{"formula": "gas-phase dissociative attachment (e + Mo(CO)5(N2) → CO + Mo(CO)4(N2)⁻)", "xc": "B2GP-PLYP-D3(BJ)//ωB97X-D3(BJ)", "remark": "not checked against measurements", "E_th (thermochemical, 0 K) [eV]": -0.07}